Computed values

Ni6IrZn3Ga2(001) slab (space group P1, triclinic), without spin polarization by DFT-r2SCAN -> E_surf 1.57 J m-2
Hf2Sb(114) slab (space group I4/mmm, tetragonal) by DFT-PBEsol -> E_surf 1.44 J m-2
K2PbSnI2Cl4(101) slab (space group P21/c, monoclinic) by r2SCAN+rVV10 -> E_surf 0.23 J m-2
Zr2BeB3(22-43) slab (space group R-3, rhombohedral) by DFT-r2SCAN -> E_surf 2.75 J m-2